The reaction [C4H10O3P]* + Ru(tmm)(CO)3 → [C4H10O3P]Ru(tmm)(CO)2* + CO (Ru(tmm)(CO)3 = tricarbonyl(trimethylenemethane)ruthenium) at a full inhibitor layer of butylphosphonic acid (bound by BuPO3H2 + OH* → PC4H10O3* + H2O; 5.4 per nm²) on amorphous Al2O3 with 7.2 OH per nm² (1.11 nm² cell, gas at 10 Pa) was studied in transition-state theory on HSE06-D3(BJ)//r²SCAN+rVV10 (remark: not checked against measurements; from a constrained structure, not a true saddle; one patch of a glass that a learned potential made; the final products' energy is unknown; the reference layer relaxed to a lower form; the slab has a lower form; with estimated vibrations), where its log10 of the net rate per site in s⁻¹, ignoring competing reactions (150 °C) equals -42.5, its log10 of the net rate per site in s⁻¹, ignoring competing reactions (250 °C) equals -34.7 and its log10 of the net rate per site in s⁻¹, ignoring competing reactions (350 °C) equals -29.4.

Within HSE06 on r²SCAN geometries, a Zn atom (bonded to 4 O; 2.64 Å from the defect) at interstitial H (charge -1; as a hydroxyl; nearest metals Zn at 2.5 Å, In at 2.6 Å, Zn at 2.6 Å, Zn at 2.9 Å and Zn at 3.0 Å) in non-crystalline In–Ga–Zn oxide with [In]:[Ga]:[Zn] = 1:1:2 (remark: such values missed their lab check; a learned potential made the glass; it may ionize in a larger cell; metals trap two of the electrons, and in HSE06 such forms are almost never as stable as charge +1; includes a lasting rearrangement of the glass) is found to have a quadrupole coupling C_Q of ⁶⁷Zn of 28.5 MHz.